TaMoNiAl in F-43m by SOGGA → volume 14 Å3/atom
GaAlNBi in Pmn21 by r2SCAN+rVV10 → theoretical electronic band gap 0.0 eV
In7Te in #225, -1.6% uniaxial strain along [111] by HSE (remark: doubtful) → D(E) averaged from about 0.2 eV below to about 0.2 eV above EF 0.394 states/eV per atom
Cu2HgTiS4 in #121, +2.25% uniaxial strain along [100] by PBE0 → theoretical direct gap Eg,dir 2.153 eV
AuNiGa2 in P3m1 by PET-OMat-S (machine-learned potential) → C11 91.21 GPa, C12 87.45 GPa, C13 79.76 GPa, C33 146.8 GPa, C44 -16.58 GPa
TiNiGe in #129 by r²SCAN → enthalpy of formation -0.7 eV per atom
BaPbAl4Se4Te4 in #21 by GGA-PBEsol → me* 1.14 m_e
ZrRu3N4 in #65 by GGA-PBEsol → density 9.330 g cm⁻³, mean nearest-neighbour distance 2.116 Å, a-axis lattice constant 5.650 Å, b-axis length 8.663 Å, cell parameter along the c axis 3.276 Å, average distance from the Ru site to its 6 nearest neighbors 2.139 Å
V2Se in #129, +1.6% uniaxial strain along [001] by PBEsol+DMFT → largest local d moment surviving at long times in the paramagnet 0.285 μ_B, maximum instantaneous local moment of a d shell 1.909 μ_B, m*/m_band 1.312
VFeIrNi in #47, +0.5% biaxial strain in the (001) plane by GGA-PBEsol (remark: doubtful) → D(E) averaged from about 0.2 eV below to about 0.2 eV above EF 0.597 states/eV per atom, Fermi velocity averaged over the Fermi surface 3.246 10⁵ m/s, spin polarization around the Fermi energy -45.47 %, maximum spin magnetic moment on a single atom 2.102 μ_B, energy difference ΔE with respect to the unstrained lattice 0.604 meV atom⁻¹, half-trace of the in-plane stress tensor (compression negative) 1.792 GPa
ScGe2 (scandium digermanide) in #12 by LDA → enthalpy of formation -0.4 eV per atom
IBr3 in #2, at 2 GPa by HLE17 → theoretical electronic band gap 1.2 eV
Ag2SiTe3 in #44 by GGA-PBEsol (remark: without LO-TO splitting) → highest phonon wavenumber at q = 0 (without LO–TO splitting) 350 cm-1
IrRh2Fe3Pt2 in Fmmm, on the lattice of IrRh2Fe3Co2 by r²SCAN → theoretical electronic band gap 0.0 eV
ScBi2Te4 in #166 by rVV10 → min. optical phonon freq. at Γ (imag. as negative) 21.80 cm-1
MoPd5 in P-62m by r²SCAN → C33 371.3 GPa, C44 32.27 GPa, polycrystalline Poisson's ratio ν (Hill average) 0.380, longitudinal wave velocity of the polycrystalline aggregate 4.963 km s⁻¹, vt (polycrystal) 2.181 km s⁻¹, θD from elastic constants 298.4 K
Fe5CoNi in #160, +1.5% biaxial strain in the (10-10) plane by r²SCAN → D(E) averaged from about 0.2 eV below to about 0.2 eV above EF 0.809 states/eV per atom, spin polarization around the Fermi energy -68.57 %, maximum spin magnetic moment on a single atom 2.771 μ_B
Na2BeGeP2 in P3m1 by SevenNet-l3i5 (machine-learned potential) → volume 20 Å3/atom
AgCuBi in #139 by SCAN (remark: doubtful: it includes the strain energy of another functional's geometry) → enthalpy of formation 0.1 eV per atom
Au2SnSb in #187 by GGA-PBEsol → enthalpy of formation -0.1 eV per atom
ordered In0.2Ga0.8P0.2As0.8 in #160 by GGA-PBEsol → enthalpy of formation -0.3 eV per atom
TbYIn2Al4 in #123 by GGA-PBEsol → vt (polycrystal) 3.066 km s⁻¹, θD from elastic constants 368.9 K
AgF2 (silver difluoride) in #64, +0.5% biaxial strain in the (010) plane by r2SCAN+D3(BJ) → D(E) averaged from about 0.2 eV below to about 0.2 eV above EF 0.541 states/eV per atom, energy difference ΔE with respect to the unstrained lattice 0.252 meV atom⁻¹, half-trace of the in-plane stress tensor (compression negative) 0.722 GPa
ordered TiCl1.5Br1.5 in #38, +1.5% biaxial strain in the (010) plane by r2SCAN+D3(BJ) → volume 27 Å3/atom
CrCo2B4 in #71 by AM05 → D(E) averaged from about 0.2 eV below to about 0.2 eV above EF 0.401 states/eV per atom
full-Heusler MnRh2Si by r²SCAN → volume 13 Å3/atom
Ag6Co in #148 by EAM (force field) → volume 16 Å3/atom
C10H10Cl2CdN6O2 in #2 by LDA → theoretical direct gap Eg,dir 2.434 eV
ScTlSe2O8 in #164 by HSE → theoretical electronic band gap 5.2 eV
Sr2Y2CuAgO8 in #38 by vdW-DF3-opt2 → D(E) averaged from about 0.4 eV below to about 0.4 eV above EF 0.234 states/eV per atom
ordered Zn0.8Hg0.2Se0.2Te0.8 in #1, +0.8% biaxial strain in the (001) plane by r²SCAN → me* 0.09 m_e
PtSi2O4 in P21/c, -3% uniaxial strain along [100], other dimensions held by r2SCAN+rVV10 → mean nearest-neighbour distance 1.775 Å, shortest O–neighbor distance in the first coordination shell 1.732 Å, largest O–ligand distance in the first coordination shell 2.187 Å